Relaxed structures from a DFT study of the fcc Ir(111) / Ir2Si-terminated MnP-type IrSi(101) junction

They can include metastable forms and reference structures, such as a clean host or a free molecule. Learned potentials proposed many of the starting structures, and made any amorphous part.

The stack (Ir96Si36), relaxed in r2SCAN under constraints:
132
Lattice="8.2621 0 0 0 9.5893 0 0 0 36" pbc="T T F"
Ir 0 1.608 6.5
Ir 2.754 1.608 6.5
Ir 5.508 1.608 6.5
Ir 1.377 4.006 6.5
Ir 4.131 4.006 6.5
Ir 6.885 4.006 6.5
Ir 0 6.403 6.5
Ir 2.754 6.403 6.5
Ir 5.508 6.403 6.5
Ir 1.377 8.8 6.5
Ir 4.131 8.8 6.5
Ir 6.885 8.8 6.5
Ir 1.377 0.807 8.702
Ir 4.131 0.807 8.702
Ir 6.885 0.807 8.702
Ir 0 3.204 8.702
Ir 2.754 3.204 8.702
Ir 5.508 3.204 8.702
Ir 1.377 5.602 8.702
Ir 4.131 5.602 8.702
Ir 6.885 5.602 8.702
Ir 0 7.999 8.702
Ir 2.754 7.999 8.702
Ir 5.508 7.999 8.702
Ir 2.762 0.008 10.886
Ir 5.509 0.019 10.883
Ir 1.378 2.402 10.895
Ir 4.123 2.408 10.863
Ir 6.882 2.408 10.89
Ir 2.747 4.8 10.896
Ir 5.512 4.802 10.892
Ir 8.259 4.817 10.873
Ir 1.362 7.198 10.89
Ir 4.127 7.195 10.877
Ir 6.884 7.2 10.888
Ir 8.26 9.581 10.864
Ir 2.766 1.597 13.093
Ir 5.484 1.62 13.093
Ir 8.254 1.576 13.066
Ir 1.361 4.017 13.104
Ir 4.125 3.993 13.076
Ir 6.915 4.024 13.092
Ir 0.002 6.39 13.137
Ir 2.723 6.411 13.09
Ir 5.513 6.394 13.103
Ir 1.396 8.796 13.084
Ir 4.148 8.791 13.085
Ir 6.879 8.801 13.077
Ir 8.249 3.141 15.21
Ir 5.519 3.202 15.237
Ir 4.117 5.603 15.154
Ir 5.535 7.992 15.239
Ir 8.25 8.077 15.221
Ir 1.404 0.805 15.289
Ir 6.881 0.806 15.252
Ir 2.752 3.202 15.266
Ir 2.732 7.998 15.277
Ir 4.16 0.812 15.382
Ir 6.843 5.581 15.47
Ir 1.397 5.587 15.629
Ir 8.169 0.778 17.512
Ir 4.135 2.613 17.453
Ir 8.131 4.268 17.502
Ir 8.067 6.985 17.529
Si 2.249 7.053 17.542
Ir 4.141 8.549 17.459
Si 2.454 0.785 17.563
Si 2.279 4.129 17.575
Ir 4.292 5.587 17.655
Si 5.81 0.806 17.957
Si 5.951 3.946 18.258
Si 5.892 7.199 18.486
Si 7.859 2.408 19.135
Si 7.825 8.792 19.165
Si 7.757 5.587 19.42
Si 3.104 2.412 19.68
Si 3.127 8.759 19.675
Si 3.144 5.586 19.779
Ir 1.431 0.768 19.91
Ir 1.36 4.04 19.939
Ir 1.354 7.152 19.939
Ir 5.516 2.356 19.974
Ir 5.504 8.992 19.979
Ir 5.499 5.436 20.158
Ir 3.58 0.788 21.691
Ir 7.772 2.366 21.669
Ir 3.568 3.945 21.708
Ir 3.606 7.233 21.665
Ir 7.756 8.827 21.67
Ir 7.763 5.547 21.77
Si 5.982 0.81 21.931
Si 6.01 7.206 21.887
Si 5.991 3.923 21.965
Si 1.293 0.791 22.405
Si 1.289 3.967 22.43
Si 1.27 7.193 22.413
Si 3.186 2.385 23.441
Si 3.186 5.582 23.441
Si 3.186 8.778 23.441
Si 6.739 2.385 23.949
Si 6.739 5.582 23.949
Si 6.739 8.778 23.949
Ir 4.983 0.787 24.173
Ir 0.873 2.385 24.184
Ir 4.983 3.983 24.173
Ir 0.873 5.582 24.184
Ir 4.983 7.18 24.173
Ir 0.873 8.778 24.184
Ir 7.207 0.787 25.898
Ir 3.097 2.385 25.909
Ir 7.207 3.983 25.898
Ir 3.097 5.582 25.909
Ir 7.207 7.18 25.898
Ir 3.097 8.778 25.909
Si 1.341 0.787 26.133
Si 1.341 3.983 26.133
Si 1.341 7.18 26.133
Si 4.894 0.787 26.641
Si 4.894 3.983 26.641
Si 4.894 7.18 26.641
Si 6.792 2.385 27.652
Si 6.792 5.582 27.652
Si 6.792 8.778 27.652
Si 2.083 2.385 28.159
Si 2.083 5.582 28.159
Si 2.083 8.778 28.159
Ir 0.327 0.787 28.383
Ir 4.479 2.385 28.394
Ir 0.327 3.983 28.383
Ir 4.479 5.582 28.394
Ir 0.327 7.18 28.383
Ir 4.479 8.778 28.394

The stack (Ir96Si36), relaxed in r2SCAN under constraints:
132
Lattice="8.2621 0 0 0 9.5893 0 0 0 36" pbc="T T F"
Ir 0 1.608 6.5
Ir 2.754 1.608 6.5
Ir 5.508 1.608 6.5
Ir 1.377 4.006 6.5
Ir 4.131 4.006 6.5
Ir 6.885 4.006 6.5
Ir 0 6.403 6.5
Ir 2.754 6.403 6.5
Ir 5.508 6.403 6.5
Ir 1.377 8.8 6.5
Ir 4.131 8.8 6.5
Ir 6.885 8.8 6.5
Ir 1.377 0.807 8.702
Ir 4.131 0.807 8.702
Ir 6.885 0.807 8.702
Ir 0 3.204 8.702
Ir 2.754 3.204 8.702
Ir 5.508 3.204 8.702
Ir 1.377 5.602 8.702
Ir 4.131 5.602 8.702
Ir 6.885 5.602 8.702
Ir 0 7.999 8.702
Ir 2.754 7.999 8.702
Ir 5.508 7.999 8.702
Ir 2.754 0.002 10.888
Ir 5.501 0.016 10.89
Ir 8.253 0.009 10.866
Ir 1.381 2.408 10.899
Ir 4.118 2.422 10.875
Ir 6.878 2.399 10.889
Ir 2.764 4.8 10.879
Ir 5.518 4.802 10.888
Ir 8.26 4.8 10.886
Ir 1.37 7.209 10.888
Ir 4.123 7.179 10.865
Ir 6.894 7.203 10.873
Ir 2.766 1.614 13.12
Ir 5.474 1.64 13.104
Ir 8.251 1.605 13.079
Ir 1.416 4.014 13.107
Ir 4.14 4.002 13.097
Ir 6.875 3.976 13.127
Ir 2.735 6.393 13.081
Ir 5.522 6.403 13.064
Ir 8.256 6.389 13.087
Ir 1.355 8.817 13.087
Ir 4.122 8.775 13.062
Ir 6.88 8.808 13.079
Ir 4.161 0.736 15.232
Ir 6.871 0.792 15.216
Ir 0.057 3.204 15.178
Ir 4.173 5.638 15.184
Ir 6.861 5.618 15.236
Ir 2.724 7.983 15.227
Ir 1.357 0.766 15.324
Ir 1.37 5.633 15.337
Ir 5.488 7.978 15.252
Ir 8.22 8.034 15.283
Ir 2.797 3.18 15.416
Ir 5.633 3.203 15.769
Ir 7.958 0.31 17.469
Ir 3.882 4.633 17.503
Ir 7.957 6.317 17.453
Si 2.228 6.506 17.505
Ir 3.925 8.349 17.485
Ir 3.863 1.868 17.579
Ir 7.811 3.312 17.628
Si 2.077 0.228 17.687
Si 1.901 3.298 17.694
Si 5.557 6.536 17.938
Si 5.7 0.174 18.17
Si 5.619 3.308 18.511
Si 7.595 8.087 19.055
Si 7.574 1.703 19.334
Si 7.506 4.983 19.293
Si 2.861 4.958 19.71
Si 2.906 8.125 19.661
Si 2.774 1.734 19.82
Ir 1.142 6.549 19.92
Ir 5.303 8.113 19.941
Ir 1.098 0.031 19.975
Ir 1.061 3.442 20.036
Ir 5.216 5.147 20.008
Ir 5.203 1.55 20.077
Ir 3.308 0.081 21.709
Ir 7.489 1.658 21.726
Ir 3.348 3.398 21.68
Ir 7.465 5.026 21.72
Ir 3.309 6.551 21.698
Ir 7.487 8.114 21.695
Si 5.707 0.081 21.949
Si 5.752 3.343 21.868
Si 5.694 6.579 21.945
Si 1.022 0.118 22.44
Si 0.988 3.347 22.443
Si 1.023 6.552 22.419
Si 2.914 1.741 23.45
Si 2.914 4.938 23.45
Si 2.914 8.134 23.45
Si 6.467 1.741 23.958
Si 6.467 4.938 23.958
Si 6.467 8.134 23.958
Ir 4.711 0.143 24.182
Ir 0.601 1.741 24.192
Ir 4.711 3.34 24.182
Ir 0.601 4.938 24.192
Ir 4.711 6.536 24.182
Ir 0.601 8.134 24.192
Ir 6.935 0.143 25.907
Ir 2.825 1.741 25.918
Ir 6.935 3.34 25.907
Ir 2.825 4.938 25.918
Ir 6.935 6.536 25.907
Ir 2.825 8.134 25.918
Si 1.069 0.143 26.142
Si 1.069 3.34 26.142
Si 1.069 6.536 26.142
Si 4.622 0.143 26.649
Si 4.622 3.34 26.649
Si 4.622 6.536 26.649
Si 6.52 1.741 27.661
Si 6.52 4.938 27.661
Si 6.52 8.134 27.661
Si 1.811 1.741 28.168
Si 1.811 4.938 28.168
Si 1.811 8.134 28.168
Ir 0.055 0.143 28.392
Ir 4.207 1.741 28.403
Ir 0.055 3.34 28.392
Ir 4.207 4.938 28.403
Ir 0.055 6.536 28.392
Ir 4.207 8.134 28.403

The stack (Ir96Si36), relaxed in r2SCAN under constraints:
132
Lattice="8.2621 0 0 0 9.5893 0 0 0 36" pbc="T T F"
Ir 0 1.608 6.5
Ir 2.754 1.608 6.5
Ir 5.508 1.608 6.5
Ir 1.377 4.006 6.5
Ir 4.131 4.006 6.5
Ir 6.885 4.006 6.5
Ir 0 6.403 6.5
Ir 2.754 6.403 6.5
Ir 5.508 6.403 6.5
Ir 1.377 8.8 6.5
Ir 4.131 8.8 6.5
Ir 6.885 8.8 6.5
Ir 1.377 0.807 8.702
Ir 4.131 0.807 8.702
Ir 6.885 0.807 8.702
Ir 0 3.204 8.702
Ir 2.754 3.204 8.702
Ir 5.508 3.204 8.702
Ir 1.377 5.602 8.702
Ir 4.131 5.602 8.702
Ir 6.885 5.602 8.702
Ir 0 7.999 8.702
Ir 2.754 7.999 8.702
Ir 5.508 7.999 8.702
Ir 2.748 0.01 10.889
Ir 5.49 0.009 10.869
Ir 8.249 0.004 10.888
Ir 1.361 2.417 10.863
Ir 4.139 2.394 10.88
Ir 6.886 2.414 10.896
Ir 0.011 4.798 10.876
Ir 2.757 4.803 10.897
Ir 5.51 4.798 10.885
Ir 1.363 7.185 10.869
Ir 4.144 7.201 10.874
Ir 6.879 7.215 10.9
Ir 2.733 1.64 13.05
Ir 0.005 1.598 13.101
Ir 5.513 1.595 13.091
Ir 1.398 3.989 13.109
Ir 4.13 3.972 13.102
Ir 6.909 4.037 13.088
Ir 2.766 6.431 13.056
Ir 5.516 6.4 13.119
Ir 8.248 6.384 13.1
Ir 1.35 8.774 13.065
Ir 4.124 8.78 13.096
Ir 6.832 8.833 13.119
Ir 1.43 0.782 15.165
Ir 4.096 0.789 15.18
Ir 5.599 3.204 15.183
Ir 1.413 5.61 15.191
Ir 4.079 5.598 15.193
Ir 8.22 8 15.181
Ir 0.006 3.203 15.292
Ir 6.943 5.57 15.408
Ir 2.699 7.995 15.367
Ir 5.523 8.001 15.44
Ir 6.926 0.854 15.455
Ir 2.874 3.204 15.653
Ir 5.016 0.218 17.469
Ir 0.674 1.49 17.482
Si 3.017 4.785 17.547
Ir 0.594 4.938 17.512
Ir 5.026 6.164 17.478
Ir 0.793 8 17.535
Si 3.056 1.636 17.594
Ir 4.902 3.195 17.644
Si 3.343 7.992 17.677
Si 6.654 8.008 17.975
Si 6.736 1.617 18.219
Si 6.689 4.787 18.448
Si 0.364 3.197 19.178
Si 0.349 9.534 19.245
Si 0.33 6.492 19.257
Si 3.938 0.04 19.694
Si 3.954 6.368 19.686
Si 3.867 3.204 19.798
Ir 2.136 1.582 19.947
Ir 2.13 4.845 19.941
Ir 2.254 7.984 19.944
Ir 6.308 6.594 20.016
Ir 6.319 9.574 20.012
Ir 6.296 3.063 20.064
Ir 4.368 1.596 21.701
Ir 0.291 3.175 21.693
Ir 4.402 4.833 21.661
Ir 0.297 6.472 21.703
Ir 4.385 7.999 21.714
Ir 0.306 9.567 21.705
Si 6.794 1.575 21.941
Si 6.817 4.82 21.87
Si 6.77 8.024 21.95
Si 2.077 1.605 22.424
Si 2.056 4.807 22.404
Si 2.108 8.007 22.429
Si 3.985 0.011 23.441
Si 3.985 3.208 23.441
Si 3.985 6.404 23.441
Si 7.538 0.011 23.948
Si 7.538 3.208 23.948
Si 7.538 6.404 23.948
Ir 1.672 0.011 24.183
Ir 5.782 1.61 24.172
Ir 1.672 3.208 24.183
Ir 5.782 4.806 24.172
Ir 1.672 6.404 24.183
Ir 5.782 8.003 24.172
Ir 3.896 0.011 25.908
Ir 8.006 1.61 25.898
Ir 3.896 3.208 25.908
Ir 8.006 4.806 25.898
Ir 3.896 6.404 25.908
Ir 8.006 8.003 25.898
Si 2.14 1.61 26.132
Si 2.14 4.806 26.132
Si 2.14 8.003 26.132
Si 5.693 1.61 26.64
Si 5.693 4.806 26.64
Si 5.693 8.003 26.64
Si 7.591 0.011 27.651
Si 7.591 3.208 27.651
Si 7.591 6.404 27.651
Si 2.882 0.011 28.159
Si 2.882 3.208 28.159
Si 2.882 6.404 28.159
Ir 5.278 0.011 28.393
Ir 1.126 1.61 28.383
Ir 5.278 3.208 28.393
Ir 1.126 4.806 28.383
Ir 5.278 6.404 28.393
Ir 1.126 8.003 28.383

The stack (Ir95Si35), relaxed in r2SCAN under constraints:
130
Lattice="8.2621 0 0 0 9.5893 0 0 0 36" pbc="T T F"
Ir 0 1.608 6.5
Ir 2.754 1.608 6.5
Ir 5.508 1.608 6.5
Ir 1.377 4.006 6.5
Ir 4.131 4.006 6.5
Ir 6.885 4.006 6.5
Ir 0 6.403 6.5
Ir 2.754 6.403 6.5
Ir 5.508 6.403 6.5
Ir 1.377 8.8 6.5
Ir 4.131 8.8 6.5
Ir 6.885 8.8 6.5
Ir 1.377 0.807 8.702
Ir 4.131 0.807 8.702
Ir 6.885 0.807 8.702
Ir 0 3.204 8.702
Ir 2.754 3.204 8.702
Ir 5.508 3.204 8.702
Ir 1.377 5.602 8.702
Ir 4.131 5.602 8.702
Ir 6.885 5.602 8.702
Ir 0 7.999 8.702
Ir 2.754 7.999 8.702
Ir 5.508 7.999 8.702
Ir 2.751 0.004 10.901
Ir 5.508 0.012 10.869
Ir 8.256 0.005 10.871
Ir 1.375 2.406 10.89
Ir 4.121 2.408 10.88
Ir 6.89 2.413 10.893
Ir 0 4.81 10.887
Ir 2.753 4.8 10.901
Ir 5.516 4.812 10.871
Ir 1.378 7.201 10.866
Ir 4.131 7.197 10.874
Ir 6.888 7.195 10.879
Ir 2.756 1.608 13.091
Ir 5.49 1.634 13.069
Ir 8.26 1.6 13.094
Ir 1.363 4.029 13.091
Ir 4.139 4 13.091
Ir 6.888 3.987 13.106
Ir 0.017 6.409 13.09
Ir 2.747 6.395 13.083
Ir 5.489 6.41 13.062
Ir 1.361 8.803 13.086
Ir 4.132 8.8 13.087
Ir 6.869 8.815 13.079
Ir 6.889 5.616 15.241
Ir 8.188 7.976 15.231
Ir 4.151 0.743 15.347
Ir 6.842 0.775 15.279
Ir 0.024 3.195 15.335
Ir 2.738 3.208 15.268
Ir 5.516 3.163 15.326
Ir 4.165 5.562 15.296
Ir 5.545 7.949 15.252
Ir 2.764 7.968 15.251
Ir 1.384 0.747 15.357
Ir 1.345 5.601 15.493
Si 8.153 4.756 17.193
Si 2.847 6.285 17.194
Si 8.092 0.794 17.251
Si 3.965 3.339 17.301
Si 2.919 0.617 17.42
Ir 1.521 2.571 17.537
Ir 5.647 5.099 17.503
Ir 1.265 8.353 17.464
Ir 5.557 1.439 17.559
Ir 4.253 8.182 17.572
Si 5.854 6.889 18.939
Si 5.987 3.299 18.97
Si 5.851 9.333 19.044
Si 1.319 6.698 19.293
Si 1.329 0.045 19.486
Ir 7.76 1.56 19.508
Ir 7.718 5.219 19.499
Ir 3.608 6.147 19.451
Si 1.007 3.43 19.633
Ir 3.639 0.378 19.711
Ir 3.498 3.285 19.675
Ir 7.711 8.131 19.768
Ir 5.893 3.359 21.34
Ir 1.67 5.057 21.32
Ir 5.886 0.21 21.413
Ir 1.655 1.704 21.377
Ir 5.808 6.491 21.359
Ir 1.779 8.111 21.364
Si 4.067 4.916 21.537
Si 4.142 8.156 21.542
Si 4.097 1.782 21.598
Si 7.656 1.76 22.108
Si 7.653 4.97 22.089
Si 7.658 8.142 22.138
Si 1.294 0.162 23.109
Si 1.294 3.359 23.109
Si 1.294 6.555 23.109
Si 4.846 0.162 23.617
Si 4.846 3.359 23.617
Si 4.846 6.555 23.617
Ir 3.09 1.76 23.841
Ir 3.09 4.957 23.841
Ir 3.09 8.153 23.841
Ir 7.243 0.162 23.852
Ir 7.243 3.359 23.852
Ir 7.243 6.555 23.852
Ir 1.205 0.162 25.577
Ir 5.314 1.76 25.566
Ir 1.205 3.359 25.577
Ir 5.314 4.957 25.566
Ir 1.205 6.555 25.577
Ir 5.314 8.153 25.566
Si 7.711 1.76 25.801
Si 7.711 4.957 25.801
Si 7.711 8.153 25.801
Si 3.001 1.76 26.309
Si 3.001 4.957 26.309
Si 3.001 8.153 26.309
Si 4.9 0.162 27.32
Si 4.9 3.359 27.32
Si 4.9 6.555 27.32
Si 0.19 0.162 27.827
Si 0.19 3.359 27.827
Si 0.19 6.555 27.827
Ir 2.586 0.162 28.062
Ir 6.696 1.76 28.051
Ir 2.586 3.359 28.062
Ir 6.696 4.957 28.051
Ir 2.586 6.555 28.062
Ir 6.696 8.153 28.051

The stack (Ir97Si37), relaxed in r2SCAN under constraints:
134
Lattice="8.2621 0 0 0 9.5893 0 0 0 36" pbc="T T F"
Ir 0 1.608 6.5
Ir 2.754 1.608 6.5
Ir 5.508 1.608 6.5
Ir 1.377 4.006 6.5
Ir 4.131 4.006 6.5
Ir 6.885 4.006 6.5
Ir 0 6.403 6.5
Ir 2.754 6.403 6.5
Ir 5.508 6.403 6.5
Ir 1.377 8.8 6.5
Ir 4.131 8.8 6.5
Ir 6.885 8.8 6.5
Ir 1.377 0.807 8.702
Ir 4.131 0.807 8.702
Ir 6.885 0.807 8.702
Ir 0 3.204 8.702
Ir 2.754 3.204 8.702
Ir 5.508 3.204 8.702
Ir 1.377 5.602 8.702
Ir 4.131 5.602 8.702
Ir 6.885 5.602 8.702
Ir 0 7.999 8.702
Ir 2.754 7.999 8.702
Ir 5.508 7.999 8.702
Ir 2.752 0.008 10.909
Ir 8.26 0.004 10.89
Ir 1.378 2.403 10.887
Ir 4.125 2.393 10.88
Ir 6.883 2.395 10.884
Ir 2.753 4.799 10.87
Ir 5.52 4.804 10.862
Ir 8.259 4.796 10.874
Ir 1.383 7.205 10.887
Ir 4.119 7.204 10.873
Ir 6.9 7.215 10.879
Ir 5.511 9.579 10.891
Ir 4.134 4.014 13.01
Ir 5.501 6.406 13.041
Ir 2.728 1.608 13.114
Ir 5.521 1.579 13.095
Ir 8.259 1.614 13.074
Ir 1.366 3.998 13.108
Ir 6.894 4.003 13.075
Ir 0.036 6.402 13.079
Ir 2.753 6.389 13.085
Ir 1.381 8.781 13.129
Ir 4.117 8.796 13.105
Ir 6.893 8.794 13.118
Ir 5.415 3.159 15.19
Ir 4.187 5.551 15.216
Ir 6.883 5.734 15.213
Ir 4.152 0.811 15.29
Ir 6.907 0.799 15.339
Ir 0.001 3.164 15.288
Ir 2.76 3.253 15.281
Ir 5.438 7.972 15.301
Ir 8.26 7.958 15.31
Ir 1.321 0.785 15.404
Ir 1.297 5.576 15.393
Ir 2.747 8.004 15.38
Si 6.61 4.192 16.943
Si 2.898 6.072 17.14
Si 5.688 9.469 17.152
Si 1.995 2.29 17.281
Si 2.093 9.208 17.417
Ir 4.252 3.976 17.495
Ir 8.037 9.311 17.7
Ir 7.685 6.198 17.759
Ir 4.008 7.903 17.925
Ir 3.901 1.146 18.043
Ir 7.872 2.524 17.966
Ir 1.513 4.489 18.12
Si 5.431 6.077 18.507
Si 5.635 2.625 18.864
Si 7.597 4.464 19.511
Si 7.387 7.77 19.491
Si 7.396 0.959 19.663
Si 2.83 7.666 19.954
Si 2.785 1.109 20.096
Si 2.753 4.415 20.11
Ir 1.018 2.636 20.32
Ir 5.155 4.5 20.258
Ir 0.953 6.241 20.268
Ir 5.202 7.657 20.431
Ir 0.992 9.147 20.368
Ir 5.168 1.014 20.524
Ir 3.262 2.815 22.016
Ir 7.419 4.45 21.99
Ir 3.216 5.968 22.003
Ir 7.437 1.165 22.095
Ir 7.419 7.533 22.079
Ir 3.233 9.145 22.062
Si 5.671 2.782 22.218
Si 5.609 5.997 22.223
Si 5.67 9.129 22.344
Si 0.926 2.787 22.734
Si 0.944 5.989 22.732
Si 0.948 9.158 22.796
Si 2.853 1.179 23.783
Si 2.853 4.376 23.783
Si 2.853 7.572 23.783
Si 6.406 1.179 24.291
Si 6.406 4.376 24.291
Si 6.406 7.572 24.291
Ir 0.54 1.179 24.526
Ir 4.65 2.777 24.515
Ir 0.54 4.376 24.526
Ir 4.65 5.974 24.515
Ir 0.54 7.572 24.526
Ir 4.65 9.17 24.515
Ir 6.874 2.777 26.24
Ir 6.874 5.974 26.24
Ir 6.874 9.17 26.24
Ir 2.764 1.179 26.251
Ir 2.764 4.376 26.251
Ir 2.764 7.572 26.251
Si 1.008 2.777 26.475
Si 1.008 5.974 26.475
Si 1.008 9.17 26.475
Si 4.561 2.777 26.983
Si 4.561 5.974 26.983
Si 4.561 9.17 26.983
Si 6.459 1.179 27.994
Si 6.459 4.376 27.994
Si 6.459 7.572 27.994
Si 1.75 1.179 28.501
Si 1.75 4.376 28.501
Si 1.75 7.572 28.501
Ir 4.146 1.179 28.736
Ir 8.256 2.777 28.725
Ir 4.146 4.376 28.736
Ir 8.256 5.974 28.725
Ir 4.146 7.572 28.736
Ir 8.256 9.17 28.725

The stack (Ir95Si35), relaxed in r2SCAN under constraints:
130
Lattice="8.2621 0 0 0 9.5893 0 0 0 36" pbc="T T F"
Ir 0 1.608 6.5
Ir 2.754 1.608 6.5
Ir 5.508 1.608 6.5
Ir 1.377 4.006 6.5
Ir 4.131 4.006 6.5
Ir 6.885 4.006 6.5
Ir 0 6.403 6.5
Ir 2.754 6.403 6.5
Ir 5.508 6.403 6.5
Ir 1.377 8.8 6.5
Ir 4.131 8.8 6.5
Ir 6.885 8.8 6.5
Ir 1.377 0.807 8.702
Ir 4.131 0.807 8.702
Ir 6.885 0.807 8.702
Ir 0 3.204 8.702
Ir 2.754 3.204 8.702
Ir 5.508 3.204 8.702
Ir 1.377 5.602 8.702
Ir 4.131 5.602 8.702
Ir 6.885 5.602 8.702
Ir 0 7.999 8.702
Ir 2.754 7.999 8.702
Ir 5.508 7.999 8.702
Ir 2.745 0.001 10.875
Ir 5.504 0.007 10.882
Ir 8.255 0.026 10.867
Ir 1.381 2.406 10.897
Ir 4.131 2.412 10.884
Ir 6.885 2.406 10.896
Ir 0.003 4.78 10.88
Ir 2.75 4.802 10.885
Ir 5.502 4.798 10.891
Ir 1.384 7.198 10.879
Ir 4.123 7.195 10.869
Ir 6.873 7.189 10.879
Ir 0.003 6.382 13.043
Ir 2.764 1.623 13.08
Ir 5.517 1.6 13.089
Ir 8.252 1.626 13.138
Ir 1.36 3.983 13.104
Ir 4.134 3.983 13.129
Ir 6.895 3.993 13.099
Ir 2.755 6.402 13.077
Ir 5.489 6.385 13.082
Ir 1.346 8.834 13.077
Ir 4.118 8.814 13.073
Ir 6.889 8.808 13.064
Ir 1.431 5.592 15.235
Ir 2.712 7.967 15.23
Ir 5.521 7.981 15.224
Ir 8.252 7.967 15.182
Ir 4.103 0.774 15.283
Ir 6.91 0.757 15.339
Ir 2.774 3.196 15.288
Ir 4.095 5.613 15.275
Ir 6.848 5.62 15.257
Ir 1.455 0.821 15.35
Ir 5.51 3.228 15.389
Ir 0.003 3.252 15.596
Si 5.483 1.555 17.092
Si 6.532 4.354 17.233
Ir 0.082 6.27 17.4
Ir 4.081 7.586 17.383
Si 6.511 7.742 17.443
Si 0.68 2.031 17.456
Ir 0.038 9.32 17.471
Ir 2.002 4.319 17.561
Ir 3.052 1.415 17.676
Si 1.822 7.779 17.886
Si 3.629 5.808 18.769
Si 3.605 3.274 18.962
Si 3.768 9.215 19.03
Ir 5.383 1.505 19.494
Si 7.298 2.857 19.527
Ir 5.58 4.472 19.537
Si 7.334 6.085 19.514
Si 7.101 9.339 19.502
Ir 1.338 2.67 19.697
Ir 5.531 7.553 19.722
Ir 1.432 6.182 19.762
Ir 1.456 9.317 19.772
Ir 7.705 1.308 21.37
Ir 3.65 2.921 21.392
Ir 7.781 4.421 21.363
Ir 3.689 5.99 21.385
Ir 7.766 7.72 21.412
Ir 3.708 9.345 21.421
Si 1.9 1.296 21.636
Si 1.88 4.486 21.573
Si 1.952 7.687 21.585
Si 5.441 1.306 22.13
Si 5.471 4.493 22.116
Si 5.447 7.674 22.13
Si 7.362 2.892 23.135
Si 7.362 6.088 23.135
Si 7.362 9.285 23.135
Si 2.652 2.892 23.643
Si 2.652 6.088 23.643
Si 2.652 9.285 23.643
Ir 0.896 1.294 23.867
Ir 5.049 2.892 23.878
Ir 0.896 4.49 23.867
Ir 5.049 6.088 23.878
Ir 0.896 7.687 23.867
Ir 5.049 9.285 23.878
Ir 3.12 1.294 25.592
Ir 7.273 2.892 25.603
Ir 3.12 4.49 25.592
Ir 7.273 6.088 25.603
Ir 3.12 7.687 25.592
Ir 7.273 9.285 25.603
Si 5.517 1.294 25.827
Si 5.517 4.49 25.827
Si 5.517 7.687 25.827
Si 0.807 1.294 26.335
Si 0.807 4.49 26.335
Si 0.807 7.687 26.335
Si 2.706 2.892 27.346
Si 2.706 6.088 27.346
Si 2.706 9.285 27.346
Si 6.258 2.892 27.853
Si 6.258 6.088 27.853
Si 6.258 9.285 27.853
Ir 4.502 1.294 28.077
Ir 0.393 2.892 28.088
Ir 4.502 4.49 28.077
Ir 0.393 6.088 28.088
Ir 4.502 7.687 28.077
Ir 0.393 9.285 28.088
